Computed values

Calculations on a surface O atom (bonded to H and 3 Hf; 3.3 Å below the adsorbate-free surface's top heavy atom) beside reacted HBr (split into Br (on Hf) and H (on O)) on amorphous HfO2 with 6.7 F per nm² (coverage 0.84 per nm²) with r²SCAN on r²SCAN+rVV10 geometries (remark: one small patch, and a learned potential made the glass; the surface is metastable, as it has a lower form; other products may be lower) yield a Bader charge of O (ground state) of -1.38 e and a Bader charge of O (with the core hole, counting its charge) of -0.88 e.

Calculations on a copper-for-titanium substitution in rutile titanium(IV) oxide (charge state -3) with r²SCAN yield a Bader charge of O (mean over 2 atoms 2.0 Å from the defect's centre) of -1.10 e, a Bader charge of O (mean over 4 atoms 2.1 Å from the defect's centre) of -1.11 e, a Bader charge of Ti (mean over 2 atoms 2.9 Å from the defect's centre) of 2.33 e, a Bader charge of O (mean over 4 atoms 3.5 Å from the defect's centre) of -1.19 e and a Bader charge of Ti (mean over 6 atoms 3.5 Å from the defect's centre) of 2.31 e.

With r²SCAN, we obtain for an oxygen–hafnium divacancy in HfSiO4 (hafnium(IV) silicate) (#141) (charge 0, atom: O with 1 O at 1.49 Å, 1 Si at 1.71 Å and 1 Hf at 2.37 Å, 2.3 Å from the defect) a Bader charge of O (ground state) of -0.84 e and a change in the Bader charge of O (from the perfect crystal) of 0.64 e.

With r²SCAN on r²SCAN+rVV10 geometries, we obtain for an O atom (in CH3AlClO3; bonded to H and O; accepting an H bond from O, donating an H bond to Cl) of the adsorbed product of the step O-AlMeCl* + O3 → O-AlCl(CH2-OOOH)* (earlier: AlMe2Cl monomer binds at O-H and loses Me as CH4) on hydroxylated (0001) surface of α-Al2O3 with a bridging OH density of 15.3 nm⁻² (coverage 0.73 × 10¹⁴ cm⁻²) (remark: the product may have lower forms) a Bader charge of O (ground state) of -0.66 e.

With r²SCAN, we obtain for an O atom (bonded to 3 Hf at 2.01 to 2.22 Å; 2.5 Å from the defect's centre; 4.9 Å into the monoclinic HfO2(001) from the electrode's outer plane) at F on O's site (2.7 Å into the monoclinic HfO2(001) from the electrode's outer plane) in a stack of m-HfO2(001) between two Ti3AlC(001) contacts (remark: one small model of the interface; atoms move off their sites; the stack's own moments are left out) a Bader charge of O (ground state) of -1.33 e and a gain of electrons on the atom with a core hole (in the bands within about 1 eV of the Fermi level) of 0.00.

Calculations on an O atom (bonded to H and C, and to Si of the surface) of intact adsorbed tBuOH on CoSi2(111) without adsorbates, its outer trilayer consisting of one Co plane between two Si planes (coverage 0.91 × 10¹⁴ cm⁻²) with r²SCAN on r²SCAN+rVV10 geometries yield a Bader charge of O (ground state) of -1.32 e, a Bader charge of O (with the core hole, counting its charge) of -0.90 e and an adsorbate's gain of Bader electrons with the core hole (which overstates the charge transfer) of 0.40.

Calculations on a gold-for-zirconium substitution in baddeleyite (zirconium(IV) oxide) (charge -3, atom: O with 2 Zr at 2.00 to 2.22 Å, 1 Au at 2.01 Å and 1 O at 2.45 Å, 2.0 Å from the defect) with r²SCAN yield a Bader charge of O (ground state) of -1.14 e and a change in the Bader charge of O (from the perfect crystal) of 0.16 e.

Calculations on an O atom (bonded to C and Ge, and to Cu of the surface; O-C 1.43 Å, O-Ge 1.87 Å, O-surface Cu 2.04 Å) of intact adsorbed Ge(OMe)4 on bare Cu(111) (coverage 1.14 per nm²) with r²SCAN on r²SCAN+rVV10 geometries (remark: at best metastable, as a reacted form is lower) yield a Bader charge of O (ground state) of -1.18 e, a Bader charge of O (with the core hole, counting its charge) of -0.73 e and an adsorbate's gain of Bader electrons with the core hole (which overstates the charge transfer) of 0.57.

Calculations on a surface O atom (bonded to H and In, and to Sn of the adsorbate; donating an H bond to O; 0.2 Å above the adsorbate-free surface's top heavy atom) beside the adsorbed product of the step O-Sn(OMe)3* + H2O → O-Sn(OH)(OMe)2* + MeOH (earlier: Sn(OMe)4 monomer binds at O-H and loses OMe as MeOH) on amorphous InGaZnO4 surface with OH at an areal density of 6.9 nm⁻² (coverage 0.86 × 10¹⁴ cm⁻²) with r²SCAN on r²SCAN+rVV10 geometries (remark: one small patch, and a learned potential made the glass; the surface is metastable, as it has a lower form; the product may have lower forms) yield a Bader charge of O (ground state) of -1.29 e and a Bader charge of O (with the core hole, counting its charge) of -0.80 e.

With r²SCAN, we obtain for the scandium vacancy adjacent to a zirconium-for-scandium substitution in cubic scandium sesquioxide (charge -2, on the Sc site with 6 O at 2.12 Å and the Sc site with 6 O at 2.08 to 2.16 Å, atom: O with 2 Sc at 2.02 to 2.03 Å and 1 Zr at 2.06 Å, 2.1 Å from the defect) a Bader charge of O (ground state) of -1.31 e and a change in the Bader charge of O (from the perfect crystal) of 0.07 e.

Calculations on an O atom (in C3CoNO4; bonded to C; O-C 1.13 Å) of reacted Co(CO)3(NO) (split into C2CoNO3 (on Ir) and CO (on Ir and O)) on (2×2) phase of fcc-site O on Ir(111) at 1/4 ML coverage (coverage 0.98 × 10¹⁴ cm⁻²) with r²SCAN on r²SCAN+rVV10 geometries (remark: other products may be lower; a charge-transfer final state, so the main line may lie higher) yield a Bader charge of O (with the core hole, counting its charge) of -0.69 e and an adsorbate's gain of Bader electrons with the core hole (which overstates the charge transfer) of 0.87.

With r²SCAN, we obtain for N on O's site next to Y on La's site in hexagonal La2O3 (P-3m1) (charge -1, on the O site with 6 La at 2.73 Å) a Bader charge of O (mean over 2 atoms 2.4 Å from the defect's centre) of -1.39 e, a Bader charge of La (mean over 4 atoms 3.0 Å from the defect's centre) of 2.05 e, a Bader charge of O (mean over 2 atoms 3.1 Å from the defect's centre) of -1.45 e, a Bader charge of O (mean over 2 atoms 3.3 Å from the defect's centre) of -1.37 e, a Bader charge of O (one atom 3.5 Å from the defect's centre) of -1.39 e and a Bader charge of O (one atom 3.7 Å from the defect's centre) of -1.37 e.

Calculations on an O atom (in C11H10Co2O5; bonded to C; O-C 1.14 Å) of the adsorbed product of the step CCTBA → CO* + C11H10Co2O5* (CCTBA dissociates at its Co-C bond) on Co(0001) (clean surface) (coverage 1.19 × 10¹⁴ cm⁻²) with r²SCAN on r²SCAN+rVV10 geometries (remark: the product may have lower forms; a charge-transfer final state, so the main line may lie higher) yield a Bader charge of O (with the core hole, counting its charge) of -0.72 e and an adsorbate's gain of Bader electrons with the core hole (which overstates the charge transfer) of 0.95.

Calculations on an O atom (in HO2; bonded to H and O, and to Ti of the surface; donating an H bond to N) of reacted O3 (split into HO2 (with H from the slab, on Ti) and O (on Ti)) on TiN(111) slab capped by a complete layer of NH in place of the next N plane (coverage 1.08 × 10¹⁴ cm⁻²) with r²SCAN on r²SCAN+rVV10 geometries (remark: an idealized termination; other products may be lower) yield a Bader charge of O (ground state) of -0.71 e, a Bader charge of O (with the core hole, counting its charge) of -0.52 e and an adsorbate's gain of Bader electrons with the core hole (which overstates the charge transfer) of 0.64.

With r²SCAN on r²SCAN+rVV10 geometries, we obtain for a surface O atom (bonded to 2 Ga, and to Ga of the adsorbate; 1.8 Å below the adsorbate-free surface's top heavy atom) beside the adsorbed product of the step O-GaMe2* + O3 → O-GaMe(OOOMe)* (earlier: GaMe3 binds at O-H and loses Me as CH4) on OH-terminated β-Ga2O3(010) with 5.8 terminal and 5.8 bridging hydroxyls per nm² (coverage 0.73 × 10¹⁴ cm⁻²) (remark: the product may have lower forms) a Bader charge of O (ground state) of -1.29 e and a Bader charge of O (with the core hole, counting its charge) of -0.78 e.

With r²SCAN, we obtain for P on Si's site next to a vacancy of Si in ZrSiO4 (I41/amd) (charge -3) a Bader charge of O (one atom 4.3 Å from the defect's centre) of -1.49 e.